crystal, space group, case, theory, result
Rb2TeS4, P21/c, -, HSE06, mean atomic volume 35.8 A^3/atom
ThPtAl(21-30) surface, P-62m, -, r²SCAN, surface energy σ 1.54 J/m2
In5S5Cl, P21/m, -, r²SCAN, net magnetic moment μ 0.00 μB per atom
MgZnSe2, P-4m2, -, r²SCAN+rVV10, modulus of elasticity in shear 22 GPa; Young modulus 58 GPa
YGaN2, Pna21, -, HSE06, calculated minimum direct energy gap 3.61 eV; ρ 5.43 g/cm³; ΔE vs. competing phases 177 meV/atom
K2MgTe2, Ibam, -, r²SCAN+rVV10, bulk modulus K 19 GPa
chalcopyrite ZnSiP2, I-42d, temperature: 300, HSE06, "lattice thermal conductivity along the c axis at room temperature (BTE, HSE06) 28.00 W/(m K)"
Kurrol's salt (sodium metaphosphate), P21/c, temperature: 300, HSE06, "lattice thermal conductivity along the c axis at room temperature (BTE, HSE06) 0.84 W/(m K)"
chalcopyrite silver gallium telluride(1 0 1) surface, -, -, r²SCAN+rVV10, surface energy σ 0.44 J/m2
Ni3O(OH)4, Pnma, -, r²SCAN+U, maximum on-site magnetic moment 1.70 Bohr magnetons; saturation magnetisation μ_0M_s 0.00 T; energetic preference for ferromagnetism over the lowest-lying alternative ordering -35 meV per magnetic atom
Pd4Cu3, C2/m, -, r²SCAN, degree of current spin polarization (negative when minority-spin dominated) 0.00 %; min. plasma freq. over all directions 4.73 eV; highest Drude plasma frequency along any direction 6.09 eV; electron mean free path–resistivity product λρ_0 9.8 10⁻¹⁶ Ω m²; best-axis ρλ product 7.0 10⁻¹⁶ Ω m²; resistivity scaling figure of merit ρ_0 × λ (worst axis) 13.0 10⁻¹⁶ Ω m²
CaCu2O4, I41/a, -, r²SCAN+rVV10, "lattice contribution to the thermal conductivity along a at room temperature (Boltzmann transport, r2SCAN functional) 17.04 W/(m K); r2SCAN lattice thermal conductivity κ_L in the b direction at room temperature from the phonon Boltzmann equation 17.04 W/(m K); κ_L along c at room temperature (r2SCAN-BTE) 22.09 W/(m K); phonon mean free path at 50% cumulative lattice thermal conductivity at room temperature (BTE, r2SCAN) 64.9 nm; isotope-pure κ_ph at room temperature, averaged over directions (BTE, r2SCAN) 18.97 W/(m K); τ_4ph⁻¹/τ_tot⁻¹ for heat-carrying modes (r2SCAN-BTE, T = 300 K) 3.4 %"
CaBiTaO5, P21, -, r²SCANh, calculated electronic band gap 4.40 eV
InGa2AlO6, Pna21, -, r²SCAN, enthalpy of formation -2.30 eV/atom
MgHfN2, I41/amd, temperature: 300, PBEsol, "orientation-averaged κ_ph at room temperature with all elements monoisotopic, from PBEsol Boltzmann transport 15.76 W/(m K); τ_4ph⁻¹/τ_tot⁻¹ of heat-carrying modes (300 K, BTE, PBEsol) 10.2 %; PBEsol BTE phonon MFP at 50% thermal conductivity accumulation at room temperature 227.6 nm"
Sc4Zn(0 0 1) surface, I4/mmm, -, PBEsol, surface energy σ 1.26 J/m2
SrPo, Fm-3m, -, Boltzmann equation in the hybrid HSE06, "ratio of coherences' conductivity κ_C to total lattice thermal conductivity at room temperature (Boltzmann equation, HSE06) 0.67 %; ratio of maximum to minimum directional lattice thermal conductivity at room temperature from the Boltzmann transport equation with HSE06 1.00; HSE06 Boltzmann-transport lattice thermal conductivity κ_l along the poorest-conducting direction at room temperature 5.59 W/(m K); avg. phonon linewidth/frequency (300 K, BTE, HSE06) 1.40 %; HSE06 lattice thermal conductivity κ_lat at room temperature, averaged over x, y and z 5.6 W/(m K)"
BaLaMgRuO6, Pc, -, r²SCAN, maximum on-site magnetic moment 1.53 Bohr magnetons; saturation magnetisation μ_0M_s 0.00 T; energetic preference for ferromagnetism over the lowest-lying alternative ordering -31 meV per magnetic atom
Ni5Zn2Si, I4/mmm, -, r²SCAN, calculated electronic band gap 0.00 eV
BaGeSi3O9, P-6c2, -, r²SCAN, electronic part of the relative permittivity (ε_el) 2.80; lowest optical phonon frequency at Γ 70 cm⁻¹; highest Γ-point phonon frequency including LO–TO splitting 1147 cm⁻¹; average frequency of the IR-active modes 129 cm⁻¹
La2ZrS5, Pnma, -, HSE06, calculated electronic band gap 1.87 eV
ScTaRu2, Fm-3m, -, r²SCAN, modulus of elasticity in shear 111 GPa; Young modulus 286 GPa
BaY2MgO5, Immm, -, HSE06, calculated minimum direct energy gap 4.49 eV; calculated band-gap energy (incl. SOC) 4.49 eV; ρ 5.66 g/cm³; ΔE vs. competing phases 28 meV/atom
LiCrVO4, Imma, -, r²SCAN+U, calculated electronic band gap 1.03 eV